First-principles data

Q: What does DD-PBE0 on HSE06 geometries give for a Cl-for-O substitution adjacent to a Nb-for-Zr substitution (ClO–NbZr) in baddeleyite (zirconium oxide) (charge +1, spin 1/2, on the O site with 3 Zr at a mean 2.09 Å, about C1 symmetry, nucleus: Nb with 6 O at 2.03 to 2.20 Å and 1 Cl at 2.37 Å, part of the defect and with the most spin) (remark: transition-metal guests' couplings missed their lab check; much of the isotropic part may be the PAW potential's error; the PAW potential put a test molecule's isotropic part far off; the orbital term is left out, and may be large)?
A: The A_iso(⁹³Nb) is -233 MHz.